First-principles data

TiSn2PtS8 in Cm
functional: LDA
remark: doubtful: it includes the strain energy of another functional's geometry
formation energy: -0.75 eV per atom

AgBiSiSe4 in I-4
functional: MS2
formation energy: -0.23 eV per atom

Cu₄B₄TeSSe₆ in P1, no. 1
functional: PET-OMAD-S (machine-learned potential)
lowest optical phonon at the zone centre (negative if imaginary): 61.16 cm⁻¹

Sr₂LaTaO₆ in R3̄, no. 148
functional: HLE17
hole mass (harmonic mean over directions): 2.843 m_e

Sr2Zn3Ga4Si in P-4m2, -1.6% biaxial strain in the (001) plane
functional: r²SCAN
lattice constant a: 4.251 Å
lattice constant c: 10.90 Å
density: 5.717 g/cm³
mean distance to the nearest neighbour: 2.695 Å
shortest distance from Ga to its first shell of neighbours: 2.530 Å
longest distance from Ga to its first shell of neighbours: 2.580 Å

Cs₂KInH₄ in Cm, no. 8
functional: EV93
electron effective mass: 0.69 electron masses

Mo₂Se₃Te in Pm, no. 6
functional: BEEF-vdW
density of states within about 0.4 eV of the Fermi level: 0.307 states/eV per atom

Ca₃Ag₃SbP₂ in P6̄, no. 174
functional: PET-MAD-S 1.6 (machine-learned potential)
formation energy: -0.82 eV per atom

Sc₂GeSe₄ in P1̄, no. 2
functional: PET-OMat-S (machine-learned potential)
formation energy: -1.23 eV per atom

Zr₈Fe₃Pt in C222, no. 21, [001]–[010] shear strain: +3.6%
functional: r²SCAN
theoretical band gap: 0.00 eV

InSnCrH₆ in P6̄m2, no. 187
functional: rVV10
magnetic moment: 0.11 μB per atom

HfTi₃Si₂Ge₂ in Pm, no. 6, uniaxial [001] strain of +1.5%
functional: r²SCAN
lattice constant a: 5.092 Å
lattice constant b: 3.695 Å
lattice constant c: 6.817 Å
density: 6.778 g/cm³
mean distance to the nearest neighbour: 2.545 Å
shortest distance from Si to its first shell of neighbours: 2.400 Å